{"compound": "CaN3Nd3O", "space_group": "P4/mmm", "system": "temperature: 600, doping: 20", "method": "a relaxation time of 10 fs in PBE with spin-orbit coupling", "(S²σ)_max for hole doping (CRTA, τ = 10 fs, T = 600 K) [μW/(cm K²)]": 63.1}